Calculated properties

| Formula | Symmetry | System | Method | Remark | Surface formation energy [J/m2] |
|---|---|---|---|---|---|
| Y2Au2Bi | P4/mbm | (100) surface, 3.9 Å film | SevenNet-l3i5 (machine-learned potential) | - | 0.75 |
| Ni2Si | P-62m | (10-10) surface, 5.5 Å film | MACE-MPA-0 (machine-learned potential) | - | 2.37 |
| V3Mo4 | I4/mmm | (100) surface, 4.6 Å film | MACE-MPA-0 (machine-learned potential) | - | 3.22 |
| Rh-Pd-Cu compound RhPd2Cu5 | #139 | (1 0 0) slab, 7.6 Å thick film | HSE06 | doubtful: it includes the strain energy of another functional's geometry | 1.50 |
| Zr-Mo-Rh compound Zr6MoRh | #139 | (1 0 0) slab, 4.6 Å thick film | r²SCAN+D3(BJ)-ATM | - | 1.77 |
| Ba2Pd6SiAs | #166 | (10-10) slab, 7.7 Å thick film | HSE06 | doubtful: it includes the strain energy of another functional's geometry | 0.94 |
| LaRu2GeN | #63 | (1 0 0) slab, 7.9 Å thick film | rev-vdW-DF2 | doubtful: it includes the strain energy of another functional's geometry | 1.90 |
| Ti-Mo compound Ti4Mo3 | #166 | (0001) slab, 12.8 Å thick film | EAM (force field) | - | 2.33 |
| Au-Cu compound Au6Cu5 | #71 | (0 0 1) slab, 5.9 Å thick film | HSE06 | doubtful: it includes the strain energy of another functional's geometry | 1.04 |
| cesium rubidium lanthanum oxide (CsRbLa2O4) | #187 | (11-20) slab, 7.4 Å thick film | r2SCAN | - | 0.67 |
| Mg-Y-Cu-Zn compound Mg3Y3CuZn2 | #189 | (10-10) slab, 12.8 Å thick film | r2SCAN | - | 1.31 |
| Ti-Au compound TiAu4 | #87 | (1 0 1) slab, 6.7 Å thick film | SOGGA | doubtful: it includes the strain energy of another functional's geometry | 1.89 |
| Al3B2P4As | #8 | (0 1 0) slab, 7.1 Å thick film | PET-MAD-S 1.6 (machine-learned potential) | - | 0.91 |
| ordered Rb0.2Na0.8I | #12 | (1 0 0) slab, 13.4 Å thick film | LDA | doubtful: it includes the strain energy of another functional's geometry | 0.29 |
| Ca-Mg compound Ca5Mg | #123 | (1 1 0) slab, 5.6 Å thick film | PBEsol | - | 0.53 |
| barium copper phosphide (BaCu8P4) | #2 | (1 0 0) slab, 10.1 Å thick film | LDA | doubtful: it includes the strain energy of another functional's geometry | 1.39 |
| Mn4RhCo3 | I4/mmm | (100) surface, 8.1 Å film | r²SCAN+rVV10 | - | 2.59 |
| Co-Ni-Cu compound Co3NiCu2 | #187 | (11-20) slab, 4.9 Å thick film | r2SCAN | - | 2.25 |
| barium lanthanum telluride (BaLaTe2) | #166 | (11-20) slab, 9.3 Å thick film | MACE-MPA-0 (machine-learned potential) | - | 0.57 |
| Ti6C2O | #136 | (0 0 1) slab, 18.3 Å thick film | rMS-RPBEl | doubtful: it includes the strain energy of another functional's geometry | 3.11 |
| La-Ni-In compound La2Ni2In | #127 | (1 0 0) slab, 11.3 Å thick film | PET-OMat-S (machine-learned potential) | - | 0.95 |
| SnNi2Se3 | P-3m1 | (0001) surface, 5.1 Å film | MACE-MPA-0 (machine-learned potential) | - | 0.24 |
| Fe-Co-Pt compound Fe2CoPt3 | #65 | (0 1 0) slab, 5.7 Å thick film | EAM (force field) | - | 2.61 |
| magnesium tin zinc oxide (MgSnZn2O4) | #8 | (0 1 0) slab, 6.7 Å thick film | r2SCAN | - | 0.51 |